Computed values

We ran r²SCAN on MgAl2TiO6 in P2_1/c, monoclinic and found that its net magnetic moment is 0.00 μB/atom.

We ran r2SCAN+rVV10 on IrZn2Sb in P6_3/mmc, hexagonal and found that its net magnetic moment is 0.00 μB/atom.